Simulation summary

1. CdSnS3 in R3m, #160, 2D form, 3 layers: LDA calculated E_gap 0.0 eV
2. NbSSe in P3m1, #156, neutral Cu at an interstitial site (Cu_{i}), 36-atom cell: r²SCAN (remark: doubtful) density of states within about 0.4 eV of the Fermi energy 0.643 states/eV per atom
3. AlCu in P-6m2, #187, neutral Cu-site vacancy (VCu), 36-atom cell, Cu-rich: PBE E_f 0.6 eV
4. Ni2AgIn in P-6m2, #187: LDA density of states within about 0.4 eV of the Fermi energy 0.727 states/eV per atom
5. In3As2Sb in Imm2, (100) surface, 6.7 Å film: PBE nearest-neighbor distance averaged over all atoms 2.706 Å, height difference between the highest and lowest nuclei in the film 5.199 Å, shortest interatomic contact 2.656 Å
6. InGaAlAs3 in Imm2, #44, (010) surface, 10.3 Å film: r²SCAN IP 5.2 eV
7. Al3In in Pm-3m: r²SCAN D_calc 4.396 g/cm^3, nearest-neighbor distance averaged over all atoms 2.968 Å, a 4.197 Å, mean interatomic distance between aluminum and its 12 nearest neighbouring atoms 2.968 Å, mean interatomic distance between indium and its 12 nearest neighbouring atoms 2.968 Å
8. BiSbSe3 in R3m, #160, neutral Sb-site vacancy (VSb), 35-atom cell: LDA (remark: doubtful) net spin magnetic moment per cell 0.131 μB, largest local magnetic moment (spin contribution) 0.010 μB